With r2SCAN+rVV10, we obtain for the band of the O-H stretch of OH bonded to Ru and Si (one mode per cell) at the reacting site after the step O-H* + RuCp2 → O-Ru(C5H5)* + CpH on (101) surface of α-cristobalite SiO$_2$ with 4.9 Q³ silanols/nm² (A$_{cell}$ = 1.6 nm²) (remark: such values missed their lab check in r2SCAN+rVV10; the product may have lower forms) a harmonic wavenumber of 3787 cm-1, an anharmonic wavenumber (Morse estimate) of 3602 cm-1 and a harmonic wavenumber with D in place of H of 2756 cm-1.
With rev-vdW-DF2//r2SCAN+rVV10, we obtain for the reaction AlMe3 → C3H8Al* + H* (by C-H scission; AlMe3 = trimethylaluminium) at a full inhibitor layer of butanethiol (bound by BuSH → C4H9S* + ½ H2; 5.7 per nm²), less one molecule per cell, on pristine Ru(0001) (slab cell with a surface area of 1.57 nm²) (remark: not checked against measurements; from a constrained structure, not a true saddle; the top may be a constrained point on the way into the layer) a transition-state energy (relative to the separated reactants) of 0.01 eV and a shift of the transition-state energy by the inhibitor (inhibited less uninhibited surface, each at its best site) of 1.30 eV.
Calculations on EtSH adsorbed on amorphous InGaZnO4 with 6.9 OH per nm² (coverage 0.86 per nm², intact) with r2SCAN+rVV10 (remark: not checked against measurements; one small patch, and a learned potential made the glass; the surface is metastable, as it has a lower form) yield an adsorption energy (negative if bound) of -0.82 eV.
Calculations on an O atom (bonded to C, and to Si of the surface) of intact adsorbed acetone on p(2×2) asymmetric-dimer reconstruction of clean Si(100) (θ = 0.85 nm⁻²) with r2SCAN ΔSCF on r2SCAN+rVV10 geometries (remark: not checked against measurements) yield a core-level O 1s binding-energy shift (relative to O bonded to C in gaseous acetone) of -1.85 eV, an initial-state part of the O 1s shift (relative to O bonded to C in gaseous acetone) of 0.88 eV and a final-state (screening) part of the O 1s shift (relative to O bonded to C in gaseous acetone) of -2.73 eV.